Calculated properties

cubic perovskite BaMoO3 [Pm-3m], -1% uniaxial strain parallel to [001] by LAK => average volume per atom 14 Å³/atom
L12 Ni3Ge [Pm-3m], -0.8% uniaxial strain along [111] by r²SCAN => average volume per atom 11 Å³/atom